Computed values

W9Tc11Zn3Si37 (space group P4mm)
functional: DFT (r2SCAN)
density: 8.34 g/cm³
energy above competing phases: 47 meV/atom
cohesive energy: 5.67 eV/atom
states at Fermi level: 0.21 per eV per atom